{"compound": "B2 C1 Pd2 Y1", "space_group": "No. 139", "method": "r2SCAN", "phonon-limited resistivity at 300 K along the most conductive direction (r2SCAN) [uOhm cm]": 57.25}
{"compound": "P1 Sb1 Ti2", "space_group": "No. 194", "method": "r2SCAN", "phonon-limited resistivity at 300 K along the most conductive direction (r2SCAN) [uOhm cm]": 27.10, "r2SCAN electrical resistivity anisotropy ratio (max/min)": 1.26, "phonon contribution to the resistivity at 77 K (Ziman formula, r2SCAN meta-GGA) [uOhm cm]": 2.88, "phonon-limited (1/ρ)(dρ/dT) at T = 300 K from r2SCAN [% per K]": 0.40, "electron mean free time in the Drude model at 300 K [fs]": 30.5, "intraband plasma energy at the r2SCAN level [eV]": 2.26}
{"compound": "LaCu2Si2", "space_group": "I4/mmm", "method": "r2SCAN", "phonon-limited resistivity at 300 K along the most conductive direction (r2SCAN) [uOhm cm]": 12.31, "r2SCAN electrical resistivity anisotropy ratio (max/min)": 1.08, "phonon contribution to the resistivity at 77 K (Ziman formula, r2SCAN meta-GGA) [uOhm cm]": 1.84, "phonon-limited (1/ρ)(dρ/dT) at T = 300 K from r2SCAN [% per K]": 0.38, "electron mean free time in the Drude model at 300 K [fs]": 15.0, "intraband plasma energy at the r2SCAN level [eV]": 5.03}
{"compound": "Au2 Ca1 Pd4 Y1", "space_group": "No. 139", "method": "r2SCAN", "phonon-limited resistivity at 300 K along the most conductive direction (r2SCAN) [uOhm cm]": 4.34, "r2SCAN electrical resistivity anisotropy ratio (max/min)": 1.23, "phonon contribution to the resistivity at 77 K (Ziman formula, r2SCAN meta-GGA) [uOhm cm]": 0.90, "phonon-limited (1/ρ)(dρ/dT) at T = 300 K from r2SCAN [% per K]": 0.35, "electron mean free time in the Drude model at 300 K [fs]": 49.4, "intraband plasma energy at the r2SCAN level [eV]": 4.46}
{"compound": "half-Heusler MgNiSb", "space_group": "No. 216", "method": "r2SCAN", "phonon-limited resistivity at 300 K along the most conductive direction (r2SCAN) [uOhm cm]": 8.63, "r2SCAN electrical resistivity anisotropy ratio (max/min)": 1, "resistivity due to phonon scattering at 77 K, calculated with Ziman's formula [uOhm cm]": 1.24, "phonon-limited (1/ρ)(dρ/dT) at T = 300 K from r2SCAN [% per K]": 0.37, "Drude mean free time of electrons at 300 K from the r2SCAN functional [fs]": 16.3, "intraband plasma energy at the r2SCAN level [eV]": 5.89}
{"compound": "ScRh3B", "space_group": "Pm-3m", "method": "r2SCAN", "phonon-limited resistivity at 300 K along the most conductive direction (r2SCAN) [uOhm cm]": 27.82, "r2SCAN electrical resistivity anisotropy ratio (max/min)": 1, "phonon contribution to the resistivity at 77 K (Ziman formula, r2SCAN meta-GGA) [uOhm cm]": 4.50, "temperature coefficient of the phonon-limited resistivity at 300 K [% per K]": 0.37, "Drude mean free time of electrons at 300 K from the r2SCAN functional [fs]": 12.7, "intraband plasma energy at the r2SCAN level [eV]": 3.72}
{"compound": "SrZnSi", "space_group": "P63/mmc", "method": "r2SCAN", "phonon-limited resistivity at 300 K along the most conductive direction (r2SCAN) [uOhm cm]": 56.28, "r2SCAN electrical resistivity anisotropy ratio (max/min)": 4.26, "phonon contribution to the resistivity at 77 K (Ziman formula, r2SCAN meta-GGA) [uOhm cm]": 10.56, "phonon-limited (1/ρ)(dρ/dT) at T = 300 K from r2SCAN [% per K]": 0.371, "Drude mean free time of electrons at 300 K from the r2SCAN functional [fs]": 21.3, "intraband plasma energy at the r2SCAN level [eV]": 1.74}
{"compound": "As1 Si1 Ta1", "space_group": "No. 129", "method": "r2SCAN", "phonon-limited resistivity at 300 K along the most conductive direction (r2SCAN) [uOhm cm]": 42.23, "r2SCAN electrical resistivity anisotropy ratio (max/min)": 1.02, "phonon contribution to the resistivity at 77 K (Ziman formula, r2SCAN meta-GGA) [uOhm cm]": 5.89, "phonon-limited (1/ρ)(dρ/dT) at T = 300 K from r2SCAN [% per K]": 0.38, "Drude mean free time of electrons at 300 K from the r2SCAN functional [fs]": 15.1, "intraband plasma energy at the r2SCAN level [eV]": 2.76}
{"compound": "AuCu3-type LaBi3", "method": "r2SCAN", "phonon-limited resistivity at 300 K along the most conductive direction (r2SCAN) [uOhm cm]": 34.80}
{"compound": "A15 Nb3Os", "space_group": "Pm-3n", "method": "r2SCAN", "phonon-limited resistivity at 300 K along the most conductive direction (r2SCAN) [uOhm cm]": 24.06, "r2SCAN electrical resistivity anisotropy ratio (max/min)": 1, "resistivity due to phonon scattering at 77 K, calculated with Ziman's formula [uOhm cm]": 3.06, "phonon-limited (1/ρ)(dρ/dT) at T = 300 K from r2SCAN [% per K]": 0.37, "Drude mean free time of electrons at 300 K from the r2SCAN functional [fs]": 8.8, "intraband plasma energy at the r2SCAN level [eV]": 4.80}
{"compound": "B2 C1 Ni2 Yb1", "space_group": "No. 139", "method": "r2SCAN", "phonon-limited resistivity at 300 K along the most conductive direction (r2SCAN) [uOhm cm]": 15.98, "r2SCAN electrical resistivity anisotropy ratio (max/min)": 1.15, "phonon contribution to the resistivity at 77 K (Ziman formula, r2SCAN meta-GGA) [uOhm cm]": 1.68, "phonon-limited (1/ρ)(dρ/dT) at T = 300 K from r2SCAN [% per K]": 0.442, "Drude mean free time of electrons at 300 K from the r2SCAN functional [fs]": 30.4, "intraband plasma energy at the r2SCAN level [eV]": 3.10}
{"compound": "Mg1 Si1 Zn1", "space_group": "No. 216", "method": "r2SCAN", "phonon-limited resistivity at 300 K along the most conductive direction (r2SCAN) [uOhm cm]": 78.96, "r2SCAN electrical resistivity anisotropy ratio (max/min)": 1, "phonon contribution to the resistivity at 77 K (Ziman formula, r2SCAN meta-GGA) [uOhm cm]": 12.02, "temperature coefficient of the phonon-limited resistivity at 300 K [% per K]": 0.37, "Drude mean free time of electrons at 300 K from the r2SCAN functional [fs]": 23.7, "intraband plasma energy at the r2SCAN level [eV]": 1.62}